Calculated properties

β-Si3N4(0001) with 6.0 NH2 and 6.0 NH per nm², band of the Si-N stretch of NH2 bonded to Si (2 modes per cell) at the reacting site before the step N-H* + SiMe2(NMe2)2 → N-SiMe2(NMe2)* + HNMe2, 1.5 nm² cell
functional: rev-vdW-DF2
remark: not checked against measurements
surface-normal component of the infrared intensity per cell: 40 km/mol

surface of dried amorphous SiO2, with exposed Si atoms under strain and 1.4 free OH per square nanometre, Si atom (bonded to 2 H and 2 N) of intact adsorbed SiH2(NEt2)2, surface coverage 0.69 nm⁻²
functional: PBEsol ΔSCF on r2SCAN+rVV10 geometries
remark: its lab check passed, but had no case like this; one small patch, and a learned potential made the glass; the surface is metastable, as it has a lower form; at best metastable, as a reacted form is lower
Si 2p3/2 binding energy (referenced to the vacuum level of the adsorbate-free surface, calibrated to one measured line): 107.36 eV
Si 2p3/2 core-level shift with respect to the substrate line: -1.21 eV

In2O3 in the amorphous phase, O atom (of a hydroxyl; neighbours In at 2.14 Å (which has 5 O), In at 2.27 Å (6 O), In at 2.42 Å (6 O); H at 1.015 Å; 1.02 Å from the defect) at interstitial H (charge +1; as a hydroxyl; nearest metals In at 2.5 Å, In at 2.6 Å, In at 2.7 Å, In at 2.8 Å and In at 2.9 Å)
functional: LAK on r2SCAN geometries
remark: such values missed their lab check; a learned potential made the glass
nuclear quadrupole coupling constant C_Q of ¹⁷O: -3.81 MHz
η (EFG): 0.27

gallium zinc oxide (amorphous, 5 Ga per 1 Zn), O atom (bonded to 3 Ga; 3.68 Å from the defect) at interstitial H (charge -1; as a hydroxyl; nearest metals Zn at 2.5 Å, Ga at 2.5 Å, Ga at 2.5 Å, Ga at 2.6 Å and Ga at 2.8 Å)
functional: r²SCAN
remark: such values missed their lab check; a learned potential made the glass; metals trap two of the electrons; includes a lasting rearrangement of the glass
nuclear quadrupole coupling constant C_Q of ¹⁷O: 5.68 MHz
η (EFG): 0.48

bare Ta(110) surface, ordered monolayer of the alcohol C18H38O (R-OH → RO* + ½ H2, R = octadecyl), molecules packed at 4.35 per nm², 1 to a cell
functional: BEEF-vdW on rev-vdW-DF2 geometries
remark: not checked against measurements
per-molecule reaction energy ΔE_r (from the uncoated surface and gaseous reactant, ΔE_r < 0 favorable): -3.19 eV
φ (uncoated substrate): 5.01 eV

amorphous In-Ga-Zn oxide (In:Ga:Zn = 1:3:2), O atom (neighbours Ga at 1.83 Å (which has 4 O), Zn at 1.95 Å (4 O), Zn at 1.95 Å (4 O)), defect-free, quenched sample 5, 1 eV broadening, energy scale calibrated to ZnO's measured peak
functional: LAK with a full core hole on r2SCAN geometries
remark: such values missed their lab check; a learned potential made the glass
rising-edge energy at 0.25 Mb in the O K-edge absorption spectrum: 532.00 eV
normalized first moment of the O K-edge XAS spectrum over 528–548 eV: 538.67 eV
energy position of peak 1 of 3 in the O K-edge X-ray absorption near-edge structure: 534.3 eV
photon energy of O K-edge absorption peak 2 of 3: 537.5 eV
O K-edge XANES peak position (peak 3 of 3): 544.4 eV

indium gallium oxide (amorphous, 3 In per 1 Ga), O atom (bonded to 4 In; 2.72 Å from the defect) at an O vacancy with one H 3.2 Å away (charge -1; as H on metal; the missing O was bonded to 4 In; the metals nearest to the vacant site are In at 1.8 Å, In at 1.8 Å, In at 2.4 Å, In at 3.8 Å and In at 3.8 Å)
functional: HSE06 on r2SCAN geometries
remark: such values missed their lab check; a learned potential made the glass; metals trap two of the electrons, and in HSE06 such forms are almost never as stable as charge +1
nuclear quadrupole coupling constant C_Q of ¹⁷O: 0.76 MHz

polar orthorhombic (Pca21) ZrO2 with Ga on 12.5% of the cation sites and compensating vacancies on 3.12% of the O sites, clamped to the polar phase's (001) plane at -2% biaxial strain, in its own lowest orientation, one quasi-random Zr28Ga4O62 cell
functional: r2SCAN+rVV10
remark: not checked against measurements
total energy referenced to the monoclinic film: 2.1 meV per formula unit

cyclo-[CH(SiI3)CHCHCHCH] on Si-terminated Mo5Si3(110)
functional: detailed balance with unit sticking on optB88-vdW//rev-vdW-DF2
remark: the same calculation in rev-vdW-DF2 missed its lab check on binding energies; some starts fell apart, so it may be short-lived
log10 of the desorption rate constant in s⁻¹ at 200 °C: 0.7
log10 of the desorption rate constant in s⁻¹ at 300 °C: 4.1
log10 of the desorption rate constant in s⁻¹ at 400 °C: 6.4

polar orthorhombic (Pca21) Hf0.5Zr0.5O2 with Mg on 6.25% of the cation sites and compensating vacancies on 3.12% of the O sites, (111) film at -2% biaxial strain, one quasi-random Hf15Zr15Mg2O62 cell
functional: r2SCAN+rVV10
ECN of O: 3.4
mean bond length of oxygen atoms: 2.117 Å

O interstitial at the SiO2/Si0.75Ge0.25(001) interface (Si0.75Ge0.25 strained to Si), 1.7 Å into the Si0.75Ge0.25 from interface 1, bonded to 3 Si at charge +2, bonded to 2 Si at charge 0, Fermi level at the VBM of Si0.75Ge0.25, against O2 molecules
functional: HISS
remark: one site in one model; its rebonding leaves an atom further out short of a bond; not checked against measurements
defect formation energy in charge state +1: -3.40 eV

amorphous HfO2 with a surface OH density of 6.7 nm⁻², surface Hf atom (bonded to 6 O, and to Cl of the adsorbate; 3.0 Å below the adsorbate-free surface's top heavy atom) beside intact adsorbed AlMeCl2, surface coverage 0.84 nm⁻²
functional: r2SCAN ΔSCF on r2SCAN+rVV10 geometries
remark: its lab check passed, but had no case like this; one small patch, and a learned potential made the glass; partly dissociated, with a bond stretched by over 18%; less sure for a transition metal in a compound
Hf 4f7/2 core-level shift with respect to the substrate line: 0.50 eV
Hf 4f7/2 XPS shift due to initial-state effects, measured from the substrate's own peak: 0.44 eV
final-state contribution to the Hf 4f7/2 core-level shift relative to the substrate peak: 0.06 eV

chlorinated alpha-Al2O3 (0001) with 5.1 terminal Cl per nm² plus 5.1 bridging OH per nm², N atom (in C6H18N3Zr; bonded to 2 C and Zr, and to Al of the surface) of the adsorbed product of the step O-H* + Zr(NMe2)4 → O-Zr(NMe2)3* + HNMe2, surface coverage 0.73 nm⁻²
functional: PBEsol ΔSCF on r2SCAN+rVV10 geometries
remark: its lab check passed, but had no case like this; the product may have lower forms
N 1s binding energy (referenced to the vacuum level of the adsorbate-free surface, calibrated to one measured line): 405.82 eV

a Ge dangling bond (backed by two Ge and one O) near the interface of SiO2 on Ge(001), 0.6 Å into the Ge from interface 1, total charge 0, reaction: Ge• + HCl → Ge-Cl + H
functional: LC-ωPBE
remark: one path at one site in one model; the released atom ends up bonded, not free; an end point may not be fully relaxed; may include a change elsewhere in the stack; the path dips below its start; not checked against measurements
energy of the final state relative to the initial state: 0.53 eV

gaseous Fe(CO)4(N2), name: tetracarbonyl(dinitrogen)iron
functional: B2GP-PLYP-D3(BJ)//ωB97X-D3(BJ)
remark: not checked against measurements; spin-contaminated
E(neutral) − E(anion) at the optimised anion geometry (weakly bound fragments): 2.46 eV

single Mo adatom on 1.5% biaxially tensile-strained Pt(111)
functional: transition-state theory on r2SCAN+rVV10 with PBEsol's prefactor
remark: not checked against measurements; the slab's magnetism may be an artefact; the prefactor is assumed, and may be tenfold off
Γ_ex per path for adatom exchange with a surface atom at 25 °C: 0.0063 s⁻¹
Γ_ex per path for adatom exchange with a surface atom at 100 °C: 6.3 s⁻¹
Γ_ex per path for adatom exchange with a surface atom at 250 °C: 16000 s⁻¹
Γ_ex per path for adatom exchange with a surface atom at 400 °C: 1.3e+06 s⁻¹